When one excess Be atom in hydrogenated a-SiN at 20 at.% H (charge 0, mean over cells) is calculated with DFT-r2SCAN (remark: the glass is a bond-switching model), the Bader charge of Be (at the transition state of migration) is 1.72 e, the net spin moment (at the transition state of migration) is 0.0 μB, the distance from Be to its nearest atom (at the transition state of migration) is 1.56 Å and the strain energy of the glass (at the transition state of migration) is 5.80 eV.
When Zn replacing Ga neighboring Be in an interstitial position in GaN (charge +1, atom: Be with 3 N at 1.65 to 1.75 Å, 1 Zn at 2.23 Å and 4 Ga at 2.27 to 2.61 Å, part of the defect) is calculated with DFT-r2SCAN, the Bader charge of Be (ground state) is 1.68 e.
When Be replacing C in 4H-SiC (4H polytype, charge -2, on the C site with 4 Si at 1.89 Å, atom: Be with 4 Si at 1.95 Å, part of the defect) is calculated with DFT-r2SCAN (remark: metastable, as the same atoms form a lower defect), the Bader charge of Be (ground state) is 1.30 e.
We ran DFT-r2SCAN on vacancy-mediated migration of Be in Rh (space group Fm$\bar{3}$m) (on Rh's site, paired with a vacancy of Rh) and found that its Bader charge of Be (at the transition state) is 1.55 e, its magnetic moment of Be (at the transition state) is 0 μB, its relaxation volume (at the transition state) is -7.0 Å³ and its shortest Be-Rh distance (at the transition state) is 2.24 Å.